Simulation summary

r²SCAN+rVV10 predicts that a free-standing HfO$_2$ slab (parent phase: tetragonal P42/nmc, orientation: (100), cation layers: 8) (indexed on a 3.6 × 3.6 × 5.2 Å cell, with 4 H2O taken up on each face per 37 Å² cell) (remark: not checked against measurements; it may have no barrier to the lower form; only metastable) has an energy relative to the bulk monoclinic (P21/c) phase and free H2O at 0 K of -20.2 meV per cation and an energy above the lowest structure found for this film of 16 meV per cation. r²SCAN+rVV10 predicts that an M-phase (P21/c) Hf$_{0.5}$Zr$_{0.5}$O$_2$ (001) film with 6 layers of metal ions and vacuum on both sides (Hf and Zr in alternate planes, with 1 H2O taken up on each face per 27 Å² cell) (remark: not checked against measurements) has an energy relative to the bulk monoclinic (P21/c) phase and free H2O at 0 K of 161.8 meV per cation and an energy of the crystal that it was cut from relative to the bulk monoclinic (P21/c) phase of 0.4 meV per cation. r²SCAN on r²SCAN+rVV10 geometries predicts that a free-standing (001) film of 6 cation layers cut from monoclinic (P21/c) ZrO2 (with 1 H2O taken up on each face per 27 Å² cell) (remark: not checked against measurements) has an energy relative to the bulk monoclinic (P21/c) phase and free H2O at 0 K of 114.1 meV per cation.